Calculated properties

product complex of the gas-phase ligand exchange Cu(Me-amd) + SiH2Cl2 → CuCl + SiH2ClN(C(CH3)(NCH3))(CH3), singlet; Me-amd: N,N'-dimethylacetamidinate; ωB97M-V//ωB97X-D3(BJ) (remark: not checked against measurements); enthalpy at 298 K relative to the separated reactants -215.8 kJ/mol
periclase (MgO), interstitial Ni, neutral charge state; DFT-PBEsol; distance from Ni to O (the 2 nearest O) 1.79 Å; distance from Ni to Mg (the 2 nearest Mg) 2.05 Å; distance from Ni to Mg (the 3rd nearest Mg) 2.42 Å
wz-GaN:Mg,Zr with 16.7% Mg and 16.7% Zr as percentages of all cation sites, no applied stress, one SQS realization with cell contents Ga₃₂Mg₈Zr₈N₄₈; r²SCAN+rVV10 (remark: not checked against measurements); lattice constant a 3.287 Å; lattice constant c 5.208 Å
gaseous Ta(NtBu)H, name: (tert-butylimido)hydridotantalum; ωB97X-D3(BJ) (remark: a ground state's spin is unsure; lacks the spin-orbit correction); Hirshfeld charge on the Ta atom 0.37 e; Hirshfeld charge on the tert-butylimido ligand -0.22 e; Hirshfeld charge on the lone H on the central Ta -0.15 e
bare Mo(110), Si atom (bonded to 3 H and N, and to 2 Mo of the surface) of intact adsorbed trisilylamine, coverage 0.89 per nm²; r²SCAN ΔSCF on r²SCAN+rVV10 geometries (remark: not checked against measurements; partly dissociated, with a bond stretched by over 18%; at best metastable, as a reacted form is lower); core-level Si 2p3/2 binding-energy shift (relative to Si bonded to 3 H and N in gaseous SiH3(NSi2H6), after adding the adsorbate-free surface's work function) -2.07 eV; initial-state part of the Si 2p3/2 shift (relative to Si bonded to 3 H and N in gaseous SiH3(NSi2H6), after adding the adsorbate-free surface's work function) 1.00 eV; final-state (screening) part of the Si 2p3/2 shift (relative to Si bonded to 3 H and N in gaseous SiH3(NSi2H6), after adding the adsorbate-free surface's work function) -3.07 eV
HfF₄ bulk phase [C2/c], etch reaction HfF4(s) + 2 Hacnac(g) → HfF2(acnac)2(g) + 2 HF(g) (acnac = 4-iminopent-2-en-2-olate); r²SCAN+rVV10; overall reaction energy per atom removed 2.47 eV
interstitial O in amorphous Ga-Zn oxide (Ga:Zn = 5:1), at a site where it rests at charge 0 as a peroxide ion, with O bonded to Ga at 1.90 Å, and O bonded to Ga at 1.92 Å, Ga at 2.01 Å; HSE06 (relaxed in HSE06) (remark: a learned potential made the glass; not checked against measurements, and a related check on crystals missed; one site in one model); transition level below conduction band (0/-1) 1.26 eV; transition level below conduction band (-1/-2) 1.99 eV; transition level above valence band (0/-2) 1.78 eV; transition level above valence band (0/-1) 2.14 eV; transition level above valence band (-1/-2) 1.41 eV
amorphous In-Ga-Zn-O (In:Ga:Zn = 2:1:2), Ga atom (bonded to 4 O; 3.22 Å from the defect) at interstitial H (charge -1; as a hydroxyl; nearest metals Zn at 2.4 Å, Zn at 2.4 Å, Zn at 2.6 Å, In at 2.9 Å and In at 3.0 Å); DFT-r2SCAN (remark: such values missed their lab check; a learned potential made the glass; it may ionize in a larger cell; metals trap two of the electrons, and in HSE06 such forms are almost never as stable as charge +1; includes a lasting rearrangement of the glass); quadrupole coupling C_Q of ⁷¹Ga -21.1 MHz; field-gradient asymmetry η 0.15
isolated C⁰–Sn⁰ atom pair, μ < 0 if Sn is δ−, lowest-energy electronic solution found; scalar-relativistic r²SCAN; dipole moment (1 Å apart) 1.01 D; dipole moment (1.1 Å apart) 1.45 D; dipole moment (1.2 Å apart) 1.77 D; dipole moment (1.3 Å apart) 2.02 D; dipole moment (1.4 Å apart) 2.23 D; dipole moment (1.5 Å apart) 2.44 D
one V atom on defect-free freestanding single-layer 1H-WS₂; RPBE on r²SCAN+rVV10 geometries (remark: the same calculation in r2SCAN+rVV10 missed its lab check; a lower state that displaces an atom of the sheet isn't counted); binding energy (at its deepest site, against the free atom, positive if bound) 1.55 eV
polar orthorhombic (Pca21) Hf0.5Zr0.5O2, (001) film at +3% biaxial strain, one quasi-random Hf16Zr16O64 cell, uniform polarization reversal with oxygen crossing the cation planes, through Pbcm; DFT (LDA) (remark: the same calculation in r2SCAN+rVV10 missed its lab check; real films switch at far lower fields); intrinsic coercive field from the path's steepest slope (forward) 14.4 MV/cm; intrinsic coercive field from the path's steepest slope (backward) 14.4 MV/cm
otherwise H-saturated Si(110) surface, band of the Si-H stretch of SiH bonded to three Si (one mode per cell) at the reacting site after the step GeH4(g) → GeH3* + H* (at two bonded surface atoms (bare Si and bare Si)), in-plane cell area of 1.3 nm²; rev-vdW-DF2 (remark: the product may have lower forms); harmonic wavenumber 2066 cm-1